Computed values

W-for-Si substitution at the (131) twin boundary of C54-TiSi$_{2}$, 1.37 solute atoms per nm², with a the shortest axis and c the longest
functional: GGA-PBEsol
remark: not checked against measurements
segregation energy from the same sort of site in bulk TiSi2 (negative if bound) (most stable site): -0.83 eV